Q: What does PBEsol+D3(BJ) give for CsSb₂ (Fd3̄m, #227)?
A: The theoretical band-gap energy is 0.00 eV.